ScTi₂Ni₄Pd₅ (P4/mmm) | DFT-r2SCAN | bulk modulus 186 GPa
trigonal K₂GeF₆ | r²SCAN+rVV10 | bulk modulus 39 GPa
Ba₃Fe₂O₅Br₂ (I2₁3) | r²SCAN+U+rVV10 | bulk modulus 70 GPa
Zr₂NiSi₄SbTe (P4mm) | DFT-r2SCAN | bulk modulus 56 GPa
MoTeO6 (P321) | r²SCAN+U | bulk modulus 96 GPa
Ni₆IrZn₃Ga₂ (Pmmm) | DFT-r2SCAN | bulk modulus 191 GPa
K₂BeSnSe₄ (I4̄2m) | r²SCAN+rVV10 | bulk modulus 30 GPa
Cu₅TeS₂ (Cmc2₁) | DFT-r2SCAN | bulk modulus 72 GPa